First-principles data

| Compound | System | Functional | Remark | Shortest bond length Pt-Pt [Å] | Longest bond length Pt-Pt [Å] | Bond length Pt-C (to the adsorbate) [Å] |
|---|---|---|---|---|---|---|
| clean (111) surface of platinum | surface Pt atom (bonded to 9 Pt, and to C of the adsorbate; 0.1 Å above the adsorbate-free surface's top heavy atom; one of 5 alike) beside the adsorbed product of the step Mo(CO)6 → Mo(CO)5* + CO*, adsorbed at an areal density of 0.94/nm² | r2SCAN+rVV10 | the program warned about the relaxation's electronic state; the product may have lower forms | 2.72 | 2.87 | 2.09 |